Simulation summary

* Au4Si, slab model of the (110) surface, ~8 Å thick, outermost Au replaced by Cd: LDA work function 4.12 eV
* Ca2AsI (R-3m, rhombohedral): AM05 calculated smallest direct gap 2.028 eV
* MgCu2SiSSe3 (Cm, monoclinic), tellurium incorporated on the sulfur sublattice, substituted fraction x = 1/4: MVS calculated widest gap near the Fermi level 1.766 eV, calculated gap between filled and empty levels 1.766 eV
* CaAl2O4 (monocalcium aluminate) (P21/m, monoclinic): DD-PBE0 calculated widest gap near the Fermi level 8.403 eV, calculated gap between filled and empty levels 8.403 eV
* Ti2TaMo2 (R-3m, rhombohedral), (0001) facet, slab thickness = 9.2 Å: r²SCAN+SOC surface energy 2.49 J/m2
* Rb2PdH4 (P42/mnm, tetragonal): PBEsol elastic constant C44 5.61 GPa, Poisson's ratio (Hill average) 0.304, longitudinal speed of sound in a polycrystal 2.684 km/s, transverse speed of sound in a polycrystal 1.425 km/s, elastic Debye temperature 173.8 K
* La2Sn5 (P2/m, monoclinic), potassium incorporated on the lanthanum sublattice (12-fold site), substituted fraction x = 1/8: PBEsol lattice constant a 4.619 Å, lattice constant b 4.696 Å, lattice constant c 17.70 Å, mean distance from the doped site to its 12 nearest neighbours 3.334 Å, change in volume per atom 0.456 %
* Ni3Al (trinickel aluminide) (Pmmn, orthorhombic), (001) facet, slab thickness = 8.6 Å: PBEsol work function 4.89 eV